Calculations on chalcopyrite zinc germanium phosphide with optB86b-vdW (remark: doubtful: it includes the strain energy of another functional's geometry) yield a formation energy of -0.2 eV per atom. Experiment gives ZnGeP2 (I-42d) a formation enthalpy of -96.7 kJ/mol.
Calculations on B20 cobalt monogermanide with SCAN (remark: doubtful: it includes the strain energy of another functional's geometry) yield a formation energy of -0.2 eV per atom.
With r2SCAN, we obtain for CoGeNiSi (No. 31) a formation energy of -0.3 eV per atom.
With PET-OMAD-S (machine-learned potential), we obtain for ordered Zr0.5Hf0.5N (No. 123) a formation energy of -2.0 eV per atom.
Calculations on HfZrGe2O8 (I-4) with LDA (remark: doubtful: it includes the strain energy of another functional's geometry) yield a formation energy of -3.0 eV per atom.
With PBE, we obtain for AlNbO8TaY (No. 3) a formation energy of -3.0 eV per atom.
With rVV10, we obtain for SSeW (No. 160) (remark: doubtful: it includes the strain energy of another functional's geometry) a formation energy of -0.6 eV per atom.
With r2SCAN, we obtain for GeHf3O8 (No. 12) (remark: doubtful: it includes the strain energy of another functional's geometry) a formation energy of -3.3 eV per atom.
Calculations on Cu2O3Sr (No. 65) with WC (remark: doubtful: it includes the strain energy of another functional's geometry) yield a formation energy of -1.4 eV per atom.
Calculations on In3SbAs2 (Cmc21) with BLYP+D3(BJ) yield a formation energy of -0.2 eV per atom.
Calculations on Mg3Tm (No. 221) with MACE-MPA-0 (machine-learned potential) yield a formation energy of 0.0 eV per atom.
With PBEsol, we obtain for ordered Si0.5Sn0.375Ge0.125 (No. 6) a formation energy of 0.1 eV per atom.